Simulation summary

formula	space group	case	theory	remark	result
C4H6N2Te2Si	Pmmn	at 1 GPa	CHGNet 0.3.0+D3(BJ) (machine-learned potential)	-	volume per atom 13 Å^3/atom
Mg2FeCu3	R-3m	-	EAM (force field)	not the ground state	bulk modulus B0 110 GPa
N2 Se2 Sr5	C2/m	+1.5% (001) biaxial strain	HSE06	-	average electron effective mass 0.27 m₀
Pt2 S1 Se1 Sn1 Te4	Cm	-	r2SCAN+D3(BJ)	-	unit-cell parameter a 20.34 angstrom; unit cell dimension b 3.943 angstrom; cell length c 5.785 angstrom; calculated density 8.091 g/cm3; mean nearest-neighbour (NN) spacing 2.594 angstrom; lattice parameter β (conventional cell) 90.49 degrees
rhodium tin telluride (RhSnTe)	P21/c	at 0.5 GPa	r²SCAN	-	volume per atom 23 Å^3/atom
calcium strontium scandium oxide (CaSrSc4O8)	P-31m	-	PBEsol	doubtful	mh* (harmonic average over directions) 2.664 m₀
NiAs-type niobium(II) sulfide	-	ε_[1-100] = -1.5%, uniaxial	r²SCAN	-	average transverse strain 0.485 %
Fe2RhCo2NiGa2	P-4m2	-	r²SCAN	-	bulk modulus B0 191 GPa
Fe2Co3Pt2Ni intermetallic	Pmm2	-	r2SCAN-L	-	net magnetic moment μ 1.6 μB/atom
B2 O6 Pt1 Si1	R-3	-	BLYP	-	mean density of states in a window of roughly ±0.2 eV centred on EF 0.976 states/eV per atom
Pd5Ag intermetallic	C2/m	+1% (001) biaxial strain	r²SCAN	-	volume per atom 15 Å^3/atom
zirconium cobalt antimonide (Zr2CoSb)	P21/m	-	PET-OMat-S (machine-learned potential)	-	heat of formation -0.6 eV per atom